Simulation summary

[DFT (PBEsol)] hydroxylated monoclinic HfO2(001), with 7.6 bridging OH per nm², band of the O-H stretch of OH bonded to two Hf (one mode per cell) at the reacting site before the step O-H* + O-MoO2Cl* → (O)2MoO2* + HCl (earlier: MoO2Cl2 binds at O-H and loses Cl as HCl), 1.1 nm² cell (remark: such values missed their lab check in r2SCAN+rVV10): harmonic normal-mode frequency = 3733 1/cm
[r2SCAN+rVV10] bare (0001) face of low quartz (SiO₂) terminated by siloxane groups, reaction SiH(NMe2)3 → SiH(NMe2)2* + NMe2* (dissociative adsorption), lateral cell size 1.44 nm² (remark: so low a frequency is only rough): lower limit for the imaginary reaction-coordinate frequency of the activated complex = 61 1/cm
[DD-RSH-CAM] romarchite (SnO), hafnium dopant on a tin site (remark: a charge may not be stable; a further charge may be stable; this method missed its lab check): maximum stable charge state, q_max = 2 e
[rev-vdW-DF2] surface reaction SiCl₄_ad → SiCl₃_ad + Cl_ad on Si-terminated WSi₂(112) (tetragonal phase) in the presence of 7.2 coadsorbed N per nm², lateral cell area: 1.24 nm² (remark: not checked against measurements; the surface itself rearranges): reaction energy relative to isolated adsorbed species, without coadsorbate interactions = -1.23 eV